a-InGaZnO4 functionalized with OH at 6.9 groups/nm², C atom (bonded to 2 H, C and In) of intact adsorbed (3-dimethylaminopropyl)dimethylindium, 0.86 nm⁻² coverage / r²SCAN ΔSCF on r²SCAN+rVV10 geometries (remark: its lab check passed, but had no case like this; one small patch, and a learned potential made the glass; the surface is metastable, as it has a lower form; partly dissociated, with a bond stretched by over 18%; a bond of the surface opens) / C 1s binding energy (referenced to the vacuum level of the adsorbate-free surface, calibrated to one measured line) 288.27 eV
HfO2(001) (monoclinic, aminated, 3.8 bridging NH2 + 3.8 bridging OH per nm²), N atom (in C8H25N4Sn; bonded to 2 C and Sn; one of 2 alike) of reacted Sn(NMe2)4 (turned into C8H25N4Sn (with H from the slab, on Hf and N)), 0.95 nm⁻² coverage / PBEsol ΔSCF on r²SCAN+rVV10 geometries (remark: not checked against measurements; the surface is metastable, as it has a lower form; other products may be lower) / ΔBE(N 1s) relative to N bound to 2 C and Sn in TDMASn vapor -1.35 eV
a shorted capacitor of polar (Pca21) Hf0.5Zr0.5O2 (001) between N-ended TiN(111) electrodes, 6 cation planes thick, ordered alloy, rock-salt TiN strained to fit the film, abrupt single-domain model, polarization counted from cubic fluorite, at the interface that the polarization points away from / r²SCAN+rVV10 (remark: not checked against measurements; an electrode reconstructed) / surface density of contacts between the film's O and the electrode's Ti 8.8 per nm² / minimum d(O–Ti) across the interface (film O, electrode Ti) 1.92 Å / average O(film)–Ti(electrode) contact distance 2.03 Å / surface density of contacts between the film's Hf and the electrode's Ti 5.0 per nm² / minimum d(Hf–Ti) across the interface (film Hf, electrode Ti) 3.08 Å / average Hf(film)–Ti(electrode) contact distance 3.50 Å
elementary step IrH(PF3)4* → Ir(PF3)4* + H* on O-covered Ir(111) with 5.0 preadsorbed O atoms per nm², lateral cell area: 1.61 nm² / optB88-vdW//rev-vdW-DF2 (remark: the same calculation in rev-vdW-DF2 missed its lab check on clean surfaces' barriers; the saddle is mainly another motion than the bond's breaking) / forward barrier Ea,fwd, referenced to the adsorbed reactant 0.54 eV
rearranged form of fluorinated wurtzite ZnO(10-10), with F, recoil ejection of O from the surface, 7.284 eV O recoil perpendicular to and away from the surface, site 1.73 Å below the outermost atom, 3 O–Zn surface bonds, cell area 1.34 nm², 0 K, one run / r²SCAN molecular dynamics / potential energy gain after 91 fs 6.57 eV
substitutional Pt on the Si site with added H near the Si4O5N2/Si(001) interface, 3.4 Å on the silicon side of interface no. 1 / r2SCAN (remark: one site in one model; not checked against measurements) / binding energy referenced to interstitial hydrogen 5.5 Å inside the silicon (positive when bound, Fermi level at the silicon valence band edge) 0.95 eV / E_bind w.r.t. interstitial H lying 5.5 Å into the Si (mid-gap Fermi energy in Si, positive for exothermic binding) 1.25 eV / BE vs. interstitial H at depth 5.5 Å in Si (EF at Si CB edge, positive = bound) 1.52 eV
4H-CSi in No. 186, titanium–oxygen complex (Ti_Si–O_C), most stable configuration of each charge state / DD-r²SCAN (remark: not checked against measurements) / ΔV_rel (q = +1, EF = EV) 3.9 Å3 / Ω_rel for q = +1 with EF at the conduction-band minimum 4.3 Å3 / dΔE_f/dε for (001) in-plane biaxial strain (positive in tension), q = +1, εF = 0 at the VBM -217 meV/% / lowest slope of formation energy vs. tensile strain among defect orientations, uniaxial stress along [100], charge +1, Fermi level at the valence band maximum -100 meV/% / formation energy change per unit tensile strain under [100] uniaxial stress, highest value over orientations, q = +1, EF at the valence band maximum -60 meV/%
zinc-blende ZnS in F-43m, interstitial P / HSE06 (remark: a lower state may be missing; the host's gap may be too narrow; this method missed its lab check) / (+3/+1) charge transition level above the VBM 0.56 eV / (+3/+1) charge transition level below the CBM 2.81 eV / (+1/0) charge transition level above the VBM 1.55 eV / (+1/0) charge transition level below the CBM 1.83 eV / (0/-1) charge transition level above the VBM 2.08 eV / (0/-1) charge transition level below the CBM 1.30 eV
α-cristobalite SiO2(101) surface with 4.9 single silanol groups per nm², C atom (in C7H9O3Ru; bonded to 3 C and Ru) of the adsorbed product of the step O-Ru(EtCp)* + O3 → O-Ru(EtCpO3)* (earlier: Ru(EtCp)(dmpd) binds at O-H and loses dmpd as Hdmpd; dmpd = 2,4-dimethylpentadienyl), 0.61 nm⁻² coverage / HSE06 ΔSCF on r²SCAN+rVV10 geometries (remark: not checked against measurements; the product may have lower forms) / core-level C 1s binding-energy shift (relative to C bonded to 3 C and Ru in gaseous Ru(EtCp)(dmpd), 1.42, 1.43, 1.50 and 2.23 Å from its heavy neighbours) 0.10 eV
CH3CHCH3* dissociating to CH3CCH3* + H* on Al/Cu-terminated θ-CuAl2(101) / optB88-vdW//rev-vdW-DF2 (remark: the same calculation in rev-vdW-DF2 missed its lab check) / forward barrier Ea,fwd, referenced to the adsorbed reactant 1.33 eV
lone Cu adatom on 1.5% biaxially compressed Au(111) / PBEsol (remark: not checked against measurements) / lowest hopping diffusion barrier 0.124 eV
dissociation of adsorbed H2O to adsorbed OH and H on Mo(110) with 2.3 preadsorbed acetylacetonate ligands per nm², 1.75 nm² cell, acac: acetylacetonate / rev-vdW-DF2 (remark: this method missed its lab check on clean surfaces' barriers; the layer has a lower arrangement that the search missed; the barrier may be too high, as the path starts above the reactants' lowest state; any barrier to entering the layer is left out) / transition-state level on the energy profile, with the gas-phase reactant as zero -0.13 eV
2H-CdSe (P6₃mc) with I substituting for 2.78% of the Se, 4.9×10²⁰ cm⁻³, neutral dopants in a periodic supercell, lattice constants fixed at the undoped r2SCAN+rVV10 values, without SOC / HSE06 on r²SCAN geometries (remark: this method missed its lab check) / shift of the absorption onset to higher energy on filling the rigid bands of the undoped host with as many electrons 1.262 eV / electron optical mass (pristine host, rigid-band model, same carrier concentration) 0.315 m0 / bare plasma energy for the same number of electrons in the rigid bands of the undoped host 1.46 eV
2H-stacked WSe2 (P63/mmc) in which hafnium substitutes for 4.17% of the tungsten atoms (impurity density 6.7×10²⁰ cm⁻³), layered bulk, neutral dopants in a periodic supercell, undoped r2SCAN+rVV10 lattice parameters, without SOC / HSE06 on r²SCAN+rVV10 geometries (remark: not checked against measurements; its carriers are neither clearly free nor bound) / change in energy on doping of the lowest level arising from the conduction band edge splitting -0.017 eV / spectral weight of the lowest sublevel of the split CBM 37 % / dopant-induced shift of the second-lowest CBM sublevel 0.054 eV / spectral weight of the second-lowest level of the split conduction band edge 30 % / energy shift upon doping of the third-lowest level of the split conduction band minimum 0.122 eV / third-lowest split CB-edge level spectral weight 23 %
substitutional Pb on the Sn site in freestanding 1T-SnSe2 monolayer / rev-vdW-DF2 (remark: such values missed their lab check) / (+2/+1) charge transition level above the VBM -0.52 eV / (+2/+1) charge transition level below the CBM 1.23 eV / ε(+2/+1) vs. vacuum -6.70 eV / (+1/0) charge transition level above the VBM -0.29 eV / (+1/0) charge transition level below the CBM 1.01 eV / ε(+1/0) vs. vacuum -6.47 eV
the reaction ZrBr4(g) + 7 Al(CH3)3(g) → ZrAl3(s) + 4 Al(CH3)2Br(g) + 13 CH3(g) / r²SCAN+rVV10//rev-vdW-DF2 (remark: this method missed its lab check, putting depositions too far uphill) / electronic reaction energy ΔEr 19.90 eV / reaction free energy at 200 °C with each gas at 1 bar 13.16 eV / reaction free energy at 300 °C with each gas at 1 bar 11.97 eV / reaction free energy at 400 °C with each gas at 1 bar 10.80 eV